Computed values

formula; space group; system; functional; remark; work-function shift Δφ with respect to the clean surface [eV]
Cu; Fm-3m, #225; lead impurity atom on the (111) facet, unreconstructed, with the A step (close-packed, with a square microfacet), on the vicinal (557) surface with terraces 12.4 Å wide, one Pb per 7.6 Å of step, with Pb in place of a top-layer Cu atom in the terrace's middle; PBEsol; converged only to about 0.04 eV; -0.20